Computed values

With r2SCAN+rVV10, we obtain for an Al atom (in C2H6Al; bonded to 2 C, and to 2 O of the surface) of the adsorbed product of the step O-H* + AlMe3 → O-AlMe2* + CH4 on hydroxylated rutile SnO₂(110) (OH_t 4.7 nm⁻², OH_br 4.7 nm⁻²) (coverage = 0.78/nm2) (remark: the product may have lower forms) a bond length Al-C of 1.96 Å, a shortest bond length Al-O (to the surface) of 1.84 Å, a longest bond length Al-O (to the surface) of 1.89 Å and a height above the adsorbate-free surface's top heavy atom of 0.9 Å.